First-principles data

clean Co(0001) surface, N atom (bonded to 3 C, and to Co of the surface) of intact adsorbed NEt3, coverage 1.19 per nm²; RPBE ΔSCF on r2SCAN+rVV10 geometries (remark: its lab check passed, but had no case like this; the hole is probably overscreened in this small cell); N 1s BE (vs. E_F, one-point calibration to experiment) 399.68 eV
dissociation of adsorbed CH3CH2OH into adsorbed CH3CHOH and H on Ru(0001) with 1.9 preadsorbed Cp ligands per nm², 1.59 nm² cell; RPBE//rev-vdW-DF2 (remark: any barrier to entering the layer is left out); E_TS − E(gas-phase reactant) 1.22 eV
HI* + O* → OH* + I* on Cu(111); optB88-vdW//rev-vdW-DF2 (remark: the same calculation in rev-vdW-DF2 missed its lab check; probably too high; no saddle, as the path falls straight to the products; the top lies below the separated reactants or products); E_max(proposed path) − ΣE(separately adsorbed reactants) -0.10 eV
amorphous indium zinc oxide with an atomic In:Zn ratio of 2:1, O atom (neighbours Zn at 1.92 Å (which has 4 O), In at 2.05 Å (5 O), In at 2.12 Å (5 O); 2.5 Å from the defect) at an O vacancy (charge +2; the missing O was bonded to 3 In and 1 Zn; nearest metals In at 2.3 Å, In at 2.5 Å, In at 2.6 Å, In at 2.8 Å and Zn at 2.9 Å); r2SCAN meta-GGA (remark: such values missed their lab check; a learned potential made the glass; includes a lasting rearrangement of the glass); ¹⁷O QCC (C_Q) 4.69 MHz; asymmetry parameter η of the electric field gradient tensor 0.47
bixbyite indium oxide in Ia-3, Ti atom occupying an In lattice site neighboring a Zn atom occupying an In lattice site, in its lowest form at each charge; r2SCAN meta-GGA (remark: not checked against measurements); lowest eigenvalue of the elastic dipole tensor in charge state 0 (positive for lattice expansion) -14.4 eV; P_2 (q = 0), elastic dipole tensor eigenvalue with P_1 ≤ P_2 ≤ P_3 (positive for expansion) -9.5 eV; highest principal component of the elastic dipole tensor, P_max (charge state 0, positive for expansion of the host) -9.2 eV
monoclinic ZrO2 in P21/c, interstitial N, net spin 1 μB at charge +2 and 0 μB at charge +1; DD-r2SCAN (remark: such values missed their lab check); FWHM at 0 K of the luminescence from electron capture by a centre of charge +2 0.47 eV
gaseous SiI2, name: diiodosilylene; G0W0@ωB97X-D3(BJ)//ωB97X-D3(BJ); BE of occupied level 7 (levels counted from the highest, degeneracies grouped) 15.6 eV
Ti–N bond cleavage in Ti(OH)3-NHTi(OH)3 (a cluster model of an oxidized titanium nitride surface) by H2SO4 in aqueous solution, 3 further explicit waters, etchant at 1 mol/L, its parts already together, a path on which the metal first binds the new group; PBE0-D3(BJ)/SMD//B3LYP-D4 (remark: this method missed its lab check; includes the metal's uptake of water; the metal may hold too few waters; forms with a further bridge, which can be much lower, were left out); Gibbs free energy of the reactant complex relative to the separated reactants at 25 °C -69.0 kJ/mol; Gibbs free energy of the first transition state (Ti-O bond formation) relative to the separated reactants at 25 °C -52.5 kJ/mol; Gibbs energy at 25 °C of the second transition state, where the titanium–oxygen bond forms, referenced to infinitely separated reactants -64.0 kJ/mol
non-crystalline Al2O3 with 7.2 F atoms per square nanometre, ligand transfer F* + HCOOH → HCOO* + HF, which hands HCOO to a top Al atom (originally bonded to 2 O and 2 F), 1.11 nm² cell; r2SCAN+rVV10 (remark: this method missed its lab check on barriers; no saddle was found; one patch of a glass that a learned potential made; the barrier may be largely the molecule's release from another site; the ligand ends on another atom; the surface is metastable, as it has a lower form); intrinsic activation energy (relative to the adsorbed reactant) 1.18 eV
gas-phase protolysis TiCpCl3 + N2H4 → Ti(NH2NH)Cl3 + CpH; r2SCAN-D4//ωB97X-D3(BJ) (remark: the same calculation in ωB97M-V missed its lab check on transition metals' reaction enthalpies); heat of reaction ΔH at 298 K 21.9 kJ/mol
dissociation of adsorbed MoF5 into adsorbed MoF4 and F on C2H5-precovered Mo(110) (3.6 C2H5 per nm²), 1.12 nm² cell; r2SCAN+rVV10//rev-vdW-DF2 (remark: the same calculation in rev-vdW-DF2 missed its lab check on clean surfaces' barriers; the clean surface's value is doubtful); transition-state energy relative to that on the clean surface, both referenced to the gas phase -0.12 eV
amorphous indium gallium zinc oxide with an atomic ratio of In:Ga:Zn = 3:1:2, O atom (bonded to 1 In, 1 Ga and 1 Zn; to 1 In, 1 Ga and 2 Zn without the defect; 2.60 Å from the defect) at an O vacancy (charge 0; the missing O was bonded to 3 In; nearest metals In at 1.9 Å, In at 1.9 Å, In at 2.3 Å, Zn at 3.5 Å and Zn at 3.5 Å); r2SCAN meta-GGA (remark: not checked against measurements; a learned potential made the glass; with the core hole its sign may differ); initial-state ΔBE(O 1s) vs. the O mean in the defect-free film 0.74 eV; defect-induced initial-state shift in the O 1s binding energy of the same atom 0.08 eV